Computed values

Task: estimate the r2SCAN+rVV10 result for W2Te3Se (P-6m2).
Answer: bulk modulus 43 GPa

Q: What does optB86b-vdW give for a (301)-oriented surface of BiGe$_3$Te$_4$ (No. 6)?
A: The surface energy is 0.40 J/m².